Calculated properties

[PET-OMAD-S (machine-learned potential)] Pb3SSe2 (space group Immm), (001) surface, 6.5 Å film: surface energy = 0.6 J/m²
[DFT (LDA)] Fe2GaAs(100) surface (space group P2_1), 9.1 Å thick (remark: doubtful): surface energy = 2.3 J/m²
[DFT-PBE] Ti2NbN3(001) surface (space group I4/mmm), 19.2 Å thick (remark: doubtful: it includes the strain energy of another functional's geometry): surface energy = 1.2 J/m²
[DFT-PBE] ordered NiGe0.5Si0.5(001) surface (space group P2_1/m), 11.3 Å thick (remark: doubtful: it includes the strain energy of another functional's geometry): surface energy = 1.4 J/m²
[DFT-PBE] CuInAl(110) surface (space group F-43m), 4.3 Å thick: surface energy = 0.8 J/m²
[PET-OMAD-S (machine-learned potential)] Pt3Se4Te2(010) surface (space group C2/m), 5.8 Å thick: surface energy = 0.9 J/m²
[DFT-PBEsol] C49-TiSi2(001) surface, 7.2 Å thick (remark: doubtful: it includes the strain energy of another functional's geometry): surface energy = 1.9 J/m²
[DFT-PBE] ordered Mg0.5Zn0.5O(11-20) surface (space group R-3m), 6.1 Å thick: surface energy = 1.6 J/m²
[DFT (LDA)] SnCdTe2(11-20) surface (space group R-3m), 6.5 Å thick: surface energy = 0.5 J/m²
[MACE-MPA-0 (machine-learned potential)] face-centered tetragonal In(001) surface, 10.8 Å thick (remark: doubtful): surface energy = 0.4 J/m² [lab value: In (I4/mmm): mean surface energy = 0.674 J/m² (high temperature, near melting point)]
[DFT-PBEsol] rutile-type ZrO2(100) surface, 12.3 Å thick: surface energy = 1.3 J/m² [lab value: ZrO2 (amorphous): mean surface energy = 0.5 J/m² (surface in air, drop solution calorimetry)]
[PET-OMat-S (machine-learned potential)] Ir2Pd3(001) surface (space group Immm), 13.6 Å thick: surface energy = 1.6 J/m²
[DFT-PBE] Ga2SbBi(11-20) surface (space group R3m), 4.5 Å thick: surface energy = 0.3 J/m²
[DFT (LDA)] Ta(110) surface (space group Im-3m), 7.0 Å thick (remark: doubtful: it includes the strain energy of another functional's geometry): surface energy = 2.7 J/m² [lab value: Ta (Im-3m): mean surface energy = 2.5 J/m² (solid-vapor, at the melting point)]
[DFT-PBE] PbSb2O6 (space group P-31m), (11-20) surface, 10.8 Å film: surface energy = 0.9 J/m²
[DFT-PBE] fluorite-type CoSi2(111) surface, 9.2 Å thick (remark: doubtful: it includes the strain energy of another functional's geometry): surface energy = 1.5 J/m²
[DFT-PBE] LiCoO2(110) surface (space group P4/mmm), 4.2 Å thick: surface energy = 0.3 J/m²
[DFT-PBEsol] TaMn2Al (space group Fm-3m), (110) surface, 6.3 Å film: surface energy = 2.7 J/m²
[DFT-r2SCAN] Sn3Se2Te(100) surface (space group Immm), 4.4 Å thick: surface energy = 0.1 J/m²
[PET-OMat-S (machine-learned potential)] ordered PtGe0.5Si0.5(010) surface (space group Pmc2_1), 6.0 Å thick: surface energy = 1.4 J/m²
[MACE-MPA-0+D3(BJ) (machine-learned potential)] Cs2CdF4(001) surface (space group I4/mmm), 14.9 Å thick: surface energy = 0.3 J/m²
[DFT-PBE] SnGe2Te3(010) surface (space group Cm), 4.2 Å thick (remark: doubtful: it includes the strain energy of another functional's geometry): surface energy = 0.1 J/m²
[BLYP] B4N2AsP(11-20) surface (space group R3m), 7.4 Å thick (remark: doubtful: it includes the strain energy of another functional's geometry): surface energy = -0.3 J/m²
[revPBE+D3(BJ)] CaBi2(001) surface (space group Cmcm), 11.3 Å thick: surface energy = 1.0 J/m²